Simulation summary

Within DFT (r2SCAN), Na2K2O [P63/mmc, #194] (NSP calculation) is found to have a D_calc of 1.20 g cm⁻³, a cohesive energy of 1.74 eV atom⁻¹ and a total density of states (TDOS) at EF of 0.384 per eV per atom.